{"compound": "CuNiSbS3", "space_group": "P212121", "system": "F on S's site, site 4a at 0.21 0.13 0.91, in the growth that favours it most", "method": "r2SCAN with HSE06 band edges", "energy of formation for net charge +1 with the electron chemical potential at the VBM [eV]": 0.50, "energy of formation for net charge 0 with the electron chemical potential at the VBM [eV]": 1.24, "energy of formation for net charge -1 with the electron chemical potential at the VBM [eV]": 2.42}
{"compound": "As2Se3", "space_group": "P-1, no. 2", "system": "point defect Se(As), site 2i at 0.39 0.69 0.67, in the growth that favours it most", "method": "r2SCAN+rVV10 with HSE06 band edges", "energy of formation for net charge +1 with the electron chemical potential at the VBM [eV]": 0.46, "energy of formation for net charge 0 with the electron chemical potential at the VBM [eV]": 1.08, "energy of formation for net charge -1 with the electron chemical potential at the VBM [eV]": 1.95}
{"compound": "Rb2Li14Pb3O14", "space_group": "Immm, no. 71", "system": "point defect Va(Rb), in the growth that favours it most", "method": "r2SCAN with HSE06 band edges", "remark": "further charges may be stable", "energy of formation for net charge 0 with the electron chemical potential at the VBM [eV]": 1.57, "energy of formation for net charge -1 with the electron chemical potential at the VBM [eV]": 2.52}
{"compound": "BaSnS3", "space_group": "Pnma", "system": "F on S's site, site 4c at 0.21 0.25 0.79, in the growth that favours it most", "method": "r2SCAN+rVV10 with HSE06 band edges", "energy of formation for net charge +1 with the electron chemical potential at the VBM [eV]": -0.14, "energy of formation for net charge -1 with the electron chemical potential at the VBM [eV]": 2.95}
{"compound": "AgAuO2", "space_group": "P21/c, no. 14", "system": "point defect F(O), in equilibrium with the phases into which the crystal would decompose", "method": "r2SCAN with HSE06 band edges", "energy of formation for net charge +1 with the electron chemical potential at the VBM [eV]": 0.50, "energy of formation for net charge 0 with the electron chemical potential at the VBM [eV]": 1.63, "energy of formation for net charge -1 with the electron chemical potential at the VBM [eV]": 2.90}
{"compound": "ordered ZnSiSb0.5As1.5", "space_group": "C2, no. 5", "system": "point defect Va(As), site 4c at 0.25 0.27 0.74, in the growth that favours it most", "method": "r2SCAN with HSE06 band edges", "remark": "further charges may be stable", "energy of formation for net charge +1 with the electron chemical potential at the VBM [eV]": 1.94, "energy of formation for net charge 0 with the electron chemical potential at the VBM [eV]": 2.70, "energy of formation for net charge -1 with the electron chemical potential at the VBM [eV]": 2.80, "energy of formation for net charge -2 with the electron chemical potential at the VBM [eV]": 3.83, "energy of formation for net charge -3 with the electron chemical potential at the VBM [eV]": 5.25}
{"compound": "zinc-blende HgS", "system": "point defect La(Hg), in the growth that favours it most", "method": "r2SCAN+rVV10 with HSE06 band edges", "energy of formation for net charge +1 with the electron chemical potential at the VBM [eV]": 0.49, "energy of formation for net charge 0 with the electron chemical potential at the VBM [eV]": 0.88}
{"compound": "La2Si2O7", "space_group": "P1, no. 1", "system": "point defect Zr(La), site 1a at 0.31 0.0 0.49, in the growth that favours it most", "method": "r2SCAN with HSE06 band edges", "remark": "further charges may be stable", "energy of formation for net charge +1 with the electron chemical potential at the VBM [eV]": -2.92, "energy of formation for net charge 0 with the electron chemical potential at the VBM [eV]": 2.04}